{"formula": "Hf1 Pt1 S5 Te1 Zr1", "sg": "Cm", "xc": "PET-OMAD-S (machine-learned potential)", "remark": "doubtful: it includes the strain energy of another functional's geometry", "ΔE_mix vs. Cm HfZrPtS6 and Cm HfZrPtTe6 [meV per atom]": -6.902}